First-principles data

Q: What does PBE+D3(BJ) give for the (001) surface of α-cristobalite SiO2 (P41212) (5.3 Å film)?
A: The ionization potential is 7.90 eV.
As measured, SiO2 (amorphous) has an ionisation energy of 9.4 eV.

Task: estimate the SevenNet-l3i5 (machine-learned potential) result for Ca4CTeI2 (C2/m).
Answer: wavenumber of the lowest-lying optical phonon at the Brillouin zone centre (negative if imaginary) 44.33 cm⁻¹

Task: estimate the PBE result for Mn substituting for Zn in Cd2ZnTe3 (I-4m2) (1 in 5) (remark: doubtful).
Answer: M_tot per cell 5 Bohr magnetons

Q: What does WC give for a two-dimensional crystal of chromic chloride?
A: The highest spin magnetic moment among all atomic sites is 2.625 Bohr magnetons.